First-principles data

compound & system & functional & remark & Sb–In nearest-neighbour bond length for charge 0 [Å] & displacement of Sb from the lattice site in charge state 0 [Å] & Sb–In nearest-neighbour bond length for charge -1 [Å] & displacement of Sb from the lattice site in charge state -1 [Å] \\
\hline
rhombohedral InSe & Sb$_{Se}$, substitutional site 3a, coordination number 3 with In ligands, mean bond length at the site 2.65 Å & DD-RSH-CAM & this charge state isn't settled & 2.77 & 0.32 & 2.77 & 0.41 \\